When a neutral Br-site vacancy (site 4 of 7) in Bi2CsBr7 [P-1] (40-atom host supercell) is calculated with DFT-r2SCAN, the net spin magnetisation per cell is 1 μB and the largest atomic spin magnetic moment is 0.251 μB.
We ran DFT-PBEsol on the (10-10) surface of HfPo [P63/mmc] (9.6 Å film) and found that its computed bandgap is 0.00 eV.
When the AlScGe (010) surface [Cmcm] (19.6 Å slab) is calculated with PET-MAD-S 1.6 (machine-learned potential), the surface energy σ is 1.36 J/m².
When the In2Sc6N (111) surface [Fm-3m] (5.1 Å slab) is calculated with DFT-PBEsol, the surface energy σ is 1.37 J/m².
When Si substituting for Ga in ordered CuIn0.5Ga0.5O2 [P-3m1] (site fraction 1/4) is calculated with DFT-r2SCAN, the lattice parameter along the a axis is 3.128 Å, the length of lattice vector c is 11.61 Å, the doped-site bond distance d_avg, averaged over the 6 nearest neighbours is 1.863 Å and the volume change per atom is -0.365 %.
When P substituting for Se (site 1 of 2) in a sheet of ZrSe2I2 (site fraction 1/12) is calculated with DFT-HSE06, the E_vac − E_VBM is 5.89 eV.
When ordered Hf1.5Zr3Ti1.5FeSe2 [P31m] is calculated with HSEsol, the computed bandgap is 0.00 eV.
We ran rVV10 on As substituting for Sn (site 2 of 2) in Sn3Te4 [R-3m] (site fraction 1/12) and found that its mean density of states in a window of roughly ±0.4 eV centred on EF is 0.534 states/eV per atom.
We ran DFT-r2SCAN on In5Zn2ZrHf3 [Pm] and found that its transverse sound velocity vt of the polycrystalline aggregate is 2.460 km/s and its Debye temperature from elastic wave velocities is 297.4 K.
When the RhKSe2 (10-10) surface [P-3m1] (13.2 Å slab) is calculated with DFT-HSE06, the computed Eg (direct) is 1.457 eV.
When the Ga2S2Te (010) surface [Cc] (10.4 Å slab) is calculated with DFT-HSE06, the computed Eg (direct) is 1.752 eV.
We ran DFT-PBEsol on the Sn3Se4 (001) surface [C2/m] (12.4 Å slab) and found that its computed bandgap is 0.00 eV.
When the (11-20) surface of HfTi3As2P2 [P3m1] (7.1 Å film) is calculated with DFT-PBEsol, the surface energy σ is 1.86 J/m².
When hP12-WB2 [P63/mmc] is calculated with vdW-DF-cx, the mean density of states in a window of roughly ±0.4 eV centred on EF is 0.265 states/eV per atom.
We ran SCAN+rVV10 on the GaY2Si2 (100) surface [Immm] (6.0 Å slab) (remark: doubtful: it includes the strain energy of another functional's geometry) and found that its surface energy σ is 1.54 J/m².
We ran DFT-HSE06 on Bi substituting for Sn (site 1 of 2) in Sn3Ba4O10 [I4/mmm] (site fraction 1/6) (remark: doubtful) and found that its computed widest gap in the density of states around EF is 0.751 eV, its net spin magnetisation per cell is 0.500 μB and its largest atomic spin magnetic moment is 0.099 μB.
When Sn substituting for In (9-fold site) in In3La5O [Fmmm] (site fraction 1/12) is calculated with DFT-r2SCAN, the lattice parameter along the a axis is 12.18 Å, the unit-cell parameter b is 12.15 Å, the length of lattice vector c is 14.99 Å, the doped-site bond distance d_avg, averaged over the 9 nearest neighbours is 3.383 Å and the volume change per atom is -0.149 %.
We ran DFT-PBEsol on In3La5 [I4/mcm] and found that its incompressibility is 45 GPa.
When Sb substituting for Nb (5-fold site) in Nb4BaO6 [Cmmm] (site fraction 1/12) is calculated with AM05, the mean density of states in a window of roughly ±0.4 eV centred on EF is 0.271 states/eV per atom.
When Zr5In3 [Fmmm] is calculated with HSE12, the computed bandgap is 0.00 eV.
When the (11-20) surface of AgBr3 [R-3m] (6.3 Å film) is calculated with DFT-r2SCAN, the computed Eg (direct) is 1.006 eV.
We ran HISS on Ru substituting for Sb (3-fold site) in Sb2AsS2 [C2/m] (site fraction 1/12) and found that its computed occupied-unoccupied gap is 0.773 eV, its net spin magnetisation per cell is 1 μB and its largest atomic spin magnetic moment is 0.831 μB.
When Pd substituting for Cu in stannite-type ZnCu2GeSe4 (site fraction 1/8) is calculated with vdW-DF2, the computed occupied-unoccupied gap is 0.000 eV.
When a thin film exposing the (11-20) face of TiBaF6 (around 7 angstroms thick, outermost fluorine swapped out for bromine) is calculated with DFT-PBEsol, the electron affinity (EA) is 5.17 eV.